Simulation summary

DFT (r2SCAN) gives ThCo2Tl (Pmma) a density of 11.59 g cm⁻³, a decomposition energy (negative if stable) of 63 meV per atom, a cohesive energy of the solid of 4.44 eV per atom and an electronic density of states at the Fermi level N(E_F) of 0.67 per eV per atom. r²SCAN+rVV10 predicts that FeScSe₃ (No. 72) has a density of 4.76 g cm⁻³, a decomposition energy (negative if stable) of 60 meV per atom and a cohesive energy of the solid of 4.56 eV per atom. DFT (r2SCAN) predicts that VW (Pm-3m) has a density of 13.53 g cm⁻³, a cohesive energy of the solid of 6.40 eV per atom and an electronic density of states at the Fermi level N(E_F) of 0.859 per eV per atom. r²SCAN+rVV10 predicts that Ag₅TiS₄ (No. 2) has a density of 6.17 g cm⁻³, a decomposition energy (negative if stable) of 92 meV per atom, a cohesive energy of the solid of 3.73 eV per atom and an electronic density of states at the Fermi level N(E_F) of 0.14 per eV per atom. DFT (r2SCAN) gives MnRu (No. 221) a density of 9.66 g cm⁻³, a decomposition energy (negative if stable) of -21 meV per atom, a cohesive energy of the solid of 4.88 eV per atom and an electronic density of states at the Fermi level N(E_F) of 0.49 per eV per atom. DFT (r2SCAN) predicts that HfFe₇Co₈ (No. 221) has a density of 9.00 g cm⁻³, a decomposition energy (negative if stable) of 47 meV per atom, a cohesive energy of the solid of 5.00 eV per atom and an electronic density of states at the Fermi level N(E_F) of 0.31 per eV per atom. DFT (r2SCAN) gives Ag₁₆Zn₁₅MnF₄₈ (No. 139) a density of 6.01 g cm⁻³, a decomposition energy (negative if stable) of 45 meV per atom and a cohesive energy of the solid of 3.42 eV per atom. DFT (r2SCAN) predicts that AuAlWO6 (P222) has a density of 8.31 g cm⁻³, a decomposition energy (negative if stable) of 72 meV per atom and a cohesive energy of the solid of 5.47 eV per atom. r²SCAN+rVV10 predicts that InSiPS₂ (No. 14) has a density of 3.30 g cm⁻³, a decomposition energy (negative if stable) of 46 meV per atom and a cohesive energy of the solid of 3.98 eV per atom. DFT (r2SCAN) gives GeSi3 (C2/m) a density of 3.14 g cm⁻³, a decomposition energy (negative if stable) of 6 meV per atom and a cohesive energy of the solid of 4.47 eV per atom. DFT (r2SCAN) predicts that Cu₂MoO₅ (No. 88) has a density of 5.37 g cm⁻³, a decomposition energy (negative if stable) of 57 meV per atom and a cohesive energy of the solid of 4.83 eV per atom. r²SCAN+rVV10 gives CoGa₂Se₃ (No. 166) a density of 5.24 g cm⁻³, a decomposition energy (negative if stable) of 60 meV per atom and a cohesive energy of the solid of 3.71 eV per atom. DFT (r2SCAN) gives AuGaSiO₅ (No. 14) a density of 6.64 g cm⁻³, a decomposition energy (negative if stable) of 58 meV per atom and a cohesive energy of the solid of 4.91 eV per atom. DFT (r2SCAN) predicts that α-MoSi2 (I4/mmm) has a density of 6.30 g cm⁻³, a decomposition energy (negative if stable) of -149 meV per atom, a cohesive energy of the solid of 5.46 eV per atom and an electronic density of states at the Fermi level N(E_F) of 0.07 per eV per atom. In the lab, it shows a density of 6.26 g/cm³ (theoretical full density). r²SCAN+rVV10 gives LiO3 (Imm2) a density of 2.40 g cm⁻³, a decomposition energy (negative if stable) of 106 meV per atom and a cohesive energy of the solid of 3.23 eV per atom. r²SCAN+rVV10 predicts that Sn₄As₂Se (No. 160) has a density of 6.43 g cm⁻³, a decomposition energy (negative if stable) of 44 meV per atom, a cohesive energy of the solid of 3.39 eV per atom and an electronic density of states at the Fermi level N(E_F) of 0.20 per eV per atom. r²SCAN+rVV10 gives cobalt ditelluride (No. 205) a density of 8.19 g cm⁻³, a cohesive energy of the solid of 3.51 eV per atom and an electronic density of states at the Fermi level N(E_F) of 0.246 per eV per atom. In the lab, CoTe2 (marcasite, Pnnm) shows a density of 8 g/cm³ (from X-ray cell) and a cohesive energy of 3.1 eV per atom (atomization enthalpy at 298 K, emf cell). r²SCAN+U predicts that BaNi₂Cl₆ (No. 62) has a density of 3.64 g cm⁻³ and a decomposition energy (negative if stable) of 69 meV per atom. r²SCAN+rVV10 predicts that InGaGe₂Te (No. 160) has a density of 5.87 g cm⁻³, a decomposition energy (negative if stable) of 150 meV per atom, a cohesive energy of the solid of 3.29 eV per atom and an electronic density of states at the Fermi level N(E_F) of 0.33 per eV per atom. DFT (r2SCAN) predicts that Ti₄MoC₂N₃ (No. 194) has a density of 6.03 g cm⁻³, a decomposition energy (negative if stable) of 21 meV per atom, a cohesive energy of the solid of 6.80 eV per atom and an electronic density of states at the Fermi level N(E_F) of 0.47 per eV per atom. DFT (r2SCAN) predicts that V₆SbP (No. 210) has a density of 7.07 g cm⁻³, a decomposition energy (negative if stable) of 23 meV per atom, a cohesive energy of the solid of 4.73 eV per atom and an electronic density of states at the Fermi level N(E_F) of 0.32 per eV per atom. r²SCAN+rVV10 gives InSn₃₆Si₃₈Sb (No. 143) (spin polarization neglected) a density of 4.53 g cm⁻³, a cohesive energy of the solid of 4.05 eV per atom and an electronic density of states at the Fermi level N(E_F) of 0.007 per eV per atom. DFT (r2SCAN) predicts that Hf₃V₈Cr (No. 115) has a density of 8.57 g cm⁻³, a decomposition energy (negative if stable) of 76 meV per atom, a cohesive energy of the solid of 4.92 eV per atom and an electronic density of states at the Fermi level N(E_F) of 1.33 per eV per atom. DFT (r2SCAN) predicts that lead(II) titanate (No. 54) has a density of 6.49 g cm⁻³, a decomposition energy (negative if stable) of 67 meV per atom and a cohesive energy of the solid of 5.68 eV per atom. In experiments on PbTiO3 (P4mm), the density is 7.9 g/cm³ (single crystal). DFT (r2SCAN) predicts that BaIrTe₃ (No. 14) has a density of 6.95 g cm⁻³, a decomposition energy (negative if stable) of 155 meV per atom and a cohesive energy of the solid of 4.10 eV per atom. r²SCAN+U predicts that MnFeO(PO₄) (No. 15) has a density of 4.01 g cm⁻³ and a decomposition energy (negative if stable) of 34 meV per atom. DFT (r2SCAN) predicts that NiPdF₄ (No. 14) has a density of 5.91 g cm⁻³, a decomposition energy (negative if stable) of 25 meV per atom and a cohesive energy of the solid of 3.85 eV per atom. r²SCAN+rVV10 gives PAt₃O₄ (No. 13) a density of 6.61 g cm⁻³ and a decomposition energy (negative if stable) of -66 meV per atom. DFT (r2SCAN) gives Sc₂Ge (No. 63) a density of 4.33 g cm⁻³, a decomposition energy (negative if stable) of 58 meV per atom, a cohesive energy of the solid of 4.74 eV per atom and an electronic density of states at the Fermi level N(E_F) of 0.59 per eV per atom. DFT (r2SCAN) predicts that Mg2Ta8VBe36C28 (P4/mmm) has a density of 6.10 g cm⁻³, a decomposition energy (negative if stable) of 30 meV per atom, a cohesive energy of the solid of 5.96 eV per atom and an electronic density of states at the Fermi level N(E_F) of 0.09 per eV per atom. DFT (r2SCAN) predicts that indium orthovanadate (No. 11) has a density of 6.09 g cm⁻³, a decomposition energy (negative if stable) of 188 meV per atom and a cohesive energy of the solid of 5.15 eV per atom. Measurements on InVO4 (phase not stated) find a density of 4.61 g/cm³ (crystalline phase). DFT (r2SCAN) gives CrBC (No. 62) (spin polarization neglected) a density of 5.56 g cm⁻³, a cohesive energy of the solid of 5.67 eV per atom and an electronic density of states at the Fermi level N(E_F) of 0.396 per eV per atom.